Calculated properties

Calculations on a Zn atom (neighbours O at 1.92, 1.96, 1.98 and 2.02 Å; nearest metal Zn at 2.95 Å) in low-density a-InGaZnO4 (ρ = 5.53 g/cm³) (sample 6, generated by quenching, no defect introduced) with r²SCAN (remark: not checked against measurements; a learned potential made the glass) yield an initial-state Zn 1s core-level binding energy shift relative to the Zn average in the defect-free film of 0.25 eV.